Simulation summary

According to LAK, an ultrathin sheet of molybdenum(IV) selenide (MoSe2) has a lowest optical phonon at the zone centre (negative if imaginary) of 164.2 cm⁻¹.